DFT results

DFT (r2SCAN) gives Ti3Ga2N2 (P63/mmc) a total magnetic moment per atom of 0.00 μ_B/atom.

DFT (r2SCAN) gives AgNi2SbTe2 (P63/mmc) a total magnetic moment per atom of 0.00 μ_B/atom.

DFT (r2SCAN) predicts that Y2AlCr2F15 (R-3c) has a total magnetic moment per atom of 0.00 μ_B/atom.

DFT (r2SCAN) predicts that monoclinic Cu5 Li1 O12 Pt6 (#10) has a total magnetic moment per atom of 0.03 μ_B/atom.

hybrid DFT (HSE06) predicts that tetragonal ordered K2Se0.5S0.5 (#123) has a total magnetic moment per atom of 0.00 μ_B/atom.

DFT (r2SCAN) predicts that tetragonal La4 O7 Se3 Si2 (#141) has a total magnetic moment per atom of 0.00 μ_B/atom.

DFT (PBEsol) gives Nb6AlBi (P4/mmm) a total magnetic moment per atom of 0.00 μ_B/atom.

DFT (r2SCAN) gives tetragonal Al2 C2 Nb3 (#139) a total magnetic moment per atom of 0.00 μ_B/atom.

DFT (r2SCAN) gives orthorhombic Cu2 Ni1 (#71) a total magnetic moment per atom of 0.00 μ_B/atom.

DFT (r2SCAN) gives Bi12SiO20 (I23) a total magnetic moment per atom of 0.00 μ_B/atom.

hybrid DFT (HSE06) predicts that HfSi2N4 (R-3m) has a total magnetic moment per atom of 0.00 μ_B/atom.

r2SCAN+rVV10 gives tetragonal Bi1 Li1 S2 (#141) a total magnetic moment per atom of 0.00 μ_B/atom.

r2SCAN+rVV10 predicts that rhombohedral Ga1 Se2 Y1 (#166) has a total magnetic moment per atom of 0.00 μ_B/atom.

DFT (r2SCAN) predicts that tetragonal Ge1 Mg1 Sr1 (#129) has a total magnetic moment per atom of 0.00 μ_B/atom.

r2SCAN+rVV10 gives tetragonal HgCl2 (corrosive sublimate) (#136) a total magnetic moment per atom of 0.00 μ_B/atom.

DFT (r2SCAN) predicts that orthorhombic Al1 Be1 O5 Sc1 Zn1 (#55) has a total magnetic moment per atom of 0.00 μ_B/atom.

DFT (r2SCAN) predicts that tetragonal Au3 Lu1 Sb4 Sm2 (#122) (remark: 4f moments left out) has a total magnetic moment per atom of 0.00 μ_B/atom.

DFT (r2SCAN) predicts that ScNbO4 (I-4m2) has a total magnetic moment per atom of 0.00 μ_B/atom.

DFT (r2SCAN) predicts that monoclinic Ba3 Nb32 O56 Zn1 (#6) has a total magnetic moment per atom of 0.00 μ_B/atom.

DFT (PBEsol) predicts that tetragonal S1 Sc2 Ta2 Ti1 (#129) has a total magnetic moment per atom of 0.00 μ_B/atom.

DFT (r2SCAN) predicts that orthorhombic B4 Co2 V3 (#71) has a total magnetic moment per atom of 0.00 μ_B/atom.

DFT (r2SCAN) predicts that orthorhombic O3 Ti1 Tl2 (#62) has a total magnetic moment per atom of 0.00 μ_B/atom.

r2SCAN+rVV10 gives monoclinic Al5 Ga4 Sb9 (#5) a total magnetic moment per atom of 0.00 μ_B/atom.

DFT (r2SCAN) predicts that tetragonal B4 Co4 Y1 (#137) (remark: the magnetic order is undecided) has a total magnetic moment per atom of 0.00 μ_B/atom.